First-principles data

ordered Na0.75Li0.25H (#221) by LDA -> E_f -0.3 eV atom⁻¹
tetragonal Fe2B (I4/mcm) by SOGGA -> E_f -0.4 eV atom⁻¹; vs experiment: formation enthalpy = -71.13 kJ/mol (298 K)
HCdOF (#62) by SevenNet-l3i5 (machine-learned potential) -> E_f -1.5 eV atom⁻¹
Cd5ZnS2Te4 (P3m1) by LDA (remark: doubtful: it includes the strain energy of another functional's geometry) -> E_f -0.4 eV atom⁻¹